At the r2SCAN+rVV10 level, the reaction O-H* + SiH3(NiPr2) → O-SiH3* + HNiPr2 (first ligand exchange) on α-quartz SiO2(0001) terminated by geminal silanols at 9.7 per nm² (periodic surface cell, 1.44 nm²) (remark: the saddle covers only part of the step) shows a transition-state Bader charge of the reacting O atom of -1.54 e, a transition-state Bader charge of the reacting H atom of 0.57 e, a transition-state Bader charge of the reacting Si atom of 2.88 e and a transition-state Bader charge of the reacting N atom of -1.44 e.